DFT results

rev-vdW-DF2 gives the CH3C(O)2CHC(CH2)O/Ru(10-11) adsorption system a total net Bader charge summed over the adsorbate atoms of -1.56 e, an adsorbate-induced work function change, one adsorbate per 0.93 nm² of -0.53 eV and a highest harmonic wavenumber of the adsorbate of 3065 cm^-1.